Compound, Case, Method, Remark, Net s spin on the atom (in its PAW sphere) [electrons], Net p spin on the atom (in its PAW sphere) [electrons], Net d spin on the atom (in its PAW sphere) [electrons]
amorphous phase of InGaZnO₄ (270 K/ps quench), "Ga atom (neighbours O at 1.82, 1.92, 1.95, 2.00 and 2.02 Å; nearest metal Ga at 2.78 Å; 6.78 Å from the defect) at an O vacancy holding one H (charge 0; as H on metal; the missing O was bonded to 2 In, 1 Ga and 1 Zn; nearest metals Ga at 1.8 Å, Zn at 2.0 Å, In at 2.3 Å, In at 3.6 Å and In at 3.7 Å)", LAK on r²SCAN geometries, a learned potential made the glass; this form is never the stable one in HSE06, 0.004, 0.005, 0.002